* InGaZnO₄ (amorphous, quench rate = 270 K/ps), O atom (of a hydroxyl; neighbours Zn at 2.04 Å (which has 4 O), Zn at 2.08 Å (4 O), Ga at 2.17 Å (3 O); H at 0.979 Å; 0.98 Å from the defect) at interstitial H (charge -1; as a hydroxyl; nearest metals Zn at 2.4 Å, Zn at 2.5 Å, Ga at 2.5 Å, Zn at 2.9 Å and Zn at 3.1 Å): HSE06 on r2SCAN geometries (remark: such values missed their lab check; a learned potential made the glass; metals trap two of the electrons, and in HSE06 such forms are almost never as stable as charge +1) ¹⁷O C_Q -5.39 MHz, quadrupole asymmetry parameter η 0.79